Computed values

Task: estimate the GGA-PBE result for GaAl2SbAs2 (space group I-4m2, tetragonal) (remark: doubtful).
Answer: ⟨ε∞⟩ 12.87 and polarization-averaged long-wavelength refractive index 3.587

Q: What does LDA give for Tl2PbSnICl5 (space group Pmmm, orthorhombic)?
A: The calculated Eg is 0.90 eV.

Q: What does r²SCAN give for HfZrNb2N4 (space group Pmm2, orthorhombic) (-2% biaxial strain in the (001) plane)?
A: The electronic density of states near the Fermi level (within about 0.2 eV) is 0.409 states/eV per atom, the energy relative to the unstrained structure is 18.76 meV/atom and the direction-averaged in-plane stress σip (positive for tension) is -13.59 GPa.

Task: estimate the PBEsol+D3(BJ) result for SrSn2 (space group P6/mmm, hexagonal).
Answer: formation energy per atom -0.54 eV/atom